{"compound": "bismuth platinum sulfide BiPtS3", "space_group": "C2/m", "method": "r2SCAN+rVV10", "total magnetic moment per atom [μB per atom]": 0.00}
{"compound": "TaOsIr intermetallic", "space_group": "I41/amd", "system": "along: 1 1 0", "method": "DFT (r2SCAN)", "ideal strength in tension [GPa]": 31.9, "elongation at peak tensile stress [%]": 16}
{"compound": "MgScN", "space_group": "P3m1", "method": "DFT (r2SCAN)", "total magnetic moment per atom [μB per atom]": 0.04}
{"compound": "ScNbO4", "space_group": "I41md", "method": "DFT (r2SCAN)", "total magnetic moment per atom [μB per atom]": 0.00}